Computed values

Compound; Space group; Theory; Remark; E_form [eV per atom]
Te2TiO6; P2_1/c; GGA-PBE; doubtful: it includes the strain energy of another functional's geometry; -1.69